Computed values

* gaseous PdBr, name: palladium monobromide: binary-encounter-Bethe (BEB) theory on G0W0 levels//ωB97X-D3(BJ) (remark: not checked against measurements) Maxwell-averaged electron ionisation rate coefficient ⟨σv⟩ at Te = 2 eV 5.7e-16 m³/s, Maxwell-averaged electron ionisation rate coefficient ⟨σv⟩ at Te = 3 eV 4e-15 m³/s, Maxwell-averaged electron ionisation rate coefficient ⟨σv⟩ at Te = 5 eV 2.2e-14 m³/s, Maxwell-averaged electron ionisation rate coefficient ⟨σv⟩ at Te = 10 eV 9.4e-14 m³/s
* gaseous NbH2, name: niobium dihydride: binary-encounter-Bethe (BEB) theory on G0W0 levels//ωB97X-D3(BJ) (remark: not checked against measurements) Maxwell-averaged electron ionisation rate coefficient ⟨σv⟩ at Te = 2 eV 8.6e-16 m³/s, Maxwell-averaged electron ionisation rate coefficient ⟨σv⟩ at Te = 3 eV 4.8e-15 m³/s, Maxwell-averaged electron ionisation rate coefficient ⟨σv⟩ at Te = 5 eV 2.2e-14 m³/s, Maxwell-averaged electron ionisation rate coefficient ⟨σv⟩ at Te = 10 eV 8e-14 m³/s
* gaseous TiBr3, name: titanium tribromide: binary-encounter-Bethe (BEB) theory on G0W0 levels//ωB97X-D3(BJ) (remark: not checked against measurements) Maxwell-averaged electron ionisation rate coefficient ⟨σv⟩ at Te = 2 eV 4.7e-16 m³/s, Maxwell-averaged electron ionisation rate coefficient ⟨σv⟩ at Te = 3 eV 4.1e-15 m³/s, Maxwell-averaged electron ionisation rate coefficient ⟨σv⟩ at Te = 5 eV 2.7e-14 m³/s, Maxwell-averaged electron ionisation rate coefficient ⟨σv⟩ at Te = 10 eV 1.3e-13 m³/s
* gaseous CF2Cl, name: chlorodifluoromethyl radical: binary-encounter-Bethe (BEB) theory on G0W0 levels//ωB97X-D3(BJ) (remark: not checked against measurements) Maxwell-averaged electron ionisation rate coefficient ⟨σv⟩ at Te = 2 eV 6.7e-17 m³/s, Maxwell-averaged electron ionisation rate coefficient ⟨σv⟩ at Te = 3 eV 6.9e-16 m³/s, Maxwell-averaged electron ionisation rate coefficient ⟨σv⟩ at Te = 5 eV 5.7e-15 m³/s, Maxwell-averaged electron ionisation rate coefficient ⟨σv⟩ at Te = 10 eV 3.6e-14 m³/s
* gaseous NbPhF4, name: tetrafluoro(phenyl)niobium: binary-encounter-Bethe (BEB) theory on G0W0 levels//ωB97X-D3(BJ) (remark: not checked against measurements) Maxwell-averaged electron ionisation rate coefficient ⟨σv⟩ at Te = 2 eV 3.8e-16 m³/s, Maxwell-averaged electron ionisation rate coefficient ⟨σv⟩ at Te = 3 eV 3.3e-15 m³/s, Maxwell-averaged electron ionisation rate coefficient ⟨σv⟩ at Te = 5 eV 2.3e-14 m³/s, Maxwell-averaged electron ionisation rate coefficient ⟨σv⟩ at Te = 10 eV 1.3e-13 m³/s
* gaseous HfCl2(NH3), name: amminedichlorohafnium: binary-encounter-Bethe (BEB) theory on G0W0 levels//ωB97X-D3(BJ) (remark: not checked against measurements; spin-contaminated) Maxwell-averaged electron ionisation rate coefficient ⟨σv⟩ at Te = 2 eV 2.1e-15 m³/s, Maxwell-averaged electron ionisation rate coefficient ⟨σv⟩ at Te = 3 eV 9.3e-15 m³/s, Maxwell-averaged electron ionisation rate coefficient ⟨σv⟩ at Te = 5 eV 3.9e-14 m³/s, Maxwell-averaged electron ionisation rate coefficient ⟨σv⟩ at Te = 10 eV 1.5e-13 m³/s